Computed values

r²SCAN+rVV10 gives single K atom on a freestanding 1L graphene sheet with no defects (adsorption configuration, supercell of 72 atoms excluding the adatom) a work function (on the atom's side) of 2.22 eV.
rev-vdW-DF2 predicts that an adlayer of atomic C on Ru(10-11) (0.93 nm² cell) has a work function (1.1 per nm²) of 5.26 eV, a mean Bader charge per adsorbate (1.1 per nm²) of -0.77 e, a work function (4.3 per nm²) of 5.48 eV, a mean Bader charge per adsorbate (4.3 per nm²) of -0.73 e, a work function (5.4 per nm²) of 5.50 eV and a mean Bader charge per adsorbate (5.4 per nm²) of -0.70 e.